Computed values

When the (010) surface of GaAlAs2 in Cm, no. 8 (t_film = 10.1 Å) is calculated with PBE, the ionization potential is 5.11 eV.
We ran HSE06 on Bi_Mo in WMoSe4 in P-1, no. 2 (1 of 4 replaced) and found that its largest spin moment on one atom is 0.546 μB.
When a 2D slab of In2Sb6Se6Te5S is calculated with PBEsol, the electron affinity is 4.89 eV.
When Sb_Mo in WMoS3Se in P3m1, no. 156 (1 of 4 replaced) is calculated with rVV10 (remark: doubtful: it includes the strain energy of another functional's geometry), the substitution energy is 5.26 eV.